Simulation summary

Compound & Theory & Remark & Thermochemical threshold energy at 0 K [eV] \\
\hline
gas-phase dissociative electron attachment e⁻ + SiF3(StBu) → SiF3 + StBu⁻ & r²SCAN-D4//ωB97X-D3(BJ) & not checked against measurements & 1.94 \\
capture of a free electron by vapor-phase MoBr$_2$(CO)$_4$ with dissociation to MoBr$_2$(CO)$_3$⁻ + CO & B2GP-PLYP-D3(BJ)//ωB97X-D3(BJ) & not checked against measurements & -2.36 \\
the gas-phase dissociative ionization e⁻ + SiF2(NEt2) → SiF(NEt2) + F⁺ + 2 e⁻ & PBE0-D3(BJ)//ωB97X-D3(BJ) & not checked against measurements & 21.93 \\
appearance of Br⁺ from gaseous CFBr$_3$ under electron impact (co-products: CFBr$_2$ + 2 e⁻) & r²SCAN-D4//ωB97X-D3(BJ) & - & 14.19 \\
the gas-phase ion-pair formation e⁻ + InMe(nPr) → In(nPr)⁺ + CH3⁻ + e⁻ & CCSD(T)//ωB97X-D3(BJ) & not checked against measurements & 7.99 \\
capture of a free electron by vapor-phase Ni(CO)$_2$(N$_2$) with dissociation to Ni(CO)(N$_2$)⁻ + CO & ωB97M-V//ωB97X-D3(BJ) & not checked against measurements; the double hybrid and the other functionals disagree & 0.91 \\
electron-induced heterolysis CoO(OH) → CoO⁺ + OH⁻ in the gas phase & PBE0-D3(BJ)//ωB97X-D3(BJ) & not checked against measurements & 10.93 \\
capture of a free electron by vapor-phase ZnCl(OCH$_2$CF$_3$) with dissociation to ZnCl⁻ + OCH$_2$CF$_3$ & PBE0-D3(BJ)//ωB97X-D3(BJ) & not checked against measurements & 1.45 \\